Computed values

With HSE06 on r2SCAN geometries, we obtain for an In atom (bonded to 5 O at 2.01 to 2.51 Å) in amorphous InGaZnO₄ with a low mass density of 5.24 g cm⁻³ (defect-free, quenched sample 6) (remark: such values missed their lab check, which had only other elements; a learned potential made the glass) a QCC C_Q for In-115 of 298 MHz.